Simulation summary

amorphous In-Ga-Zn-O (In:Ga:Zn = 2:1:3), Zn atom (bonded to 4 O at 1.92 to 2.09 Å), no defects, quench #7
functional: LAK on r2SCAN geometries
remark: such values missed their lab check; a learned potential made the glass
⁶⁷Zn quadrupole coupling constant (C_Q): 38.8 MHz